Simulation summary

| formula | symmetry | case | functional | remark | result |
|---|---|---|---|---|---|
| Sr2MoTiO6 | P4/mmm, #123 | - | PET-OMat-S (machine-learned potential) | without LO-TO splitting | ω_max(Γ) 665 cm⁻¹ |
| MnBiInTe4 | - | 2D form | rSCAN | - | calculated E_g 0.0 eV |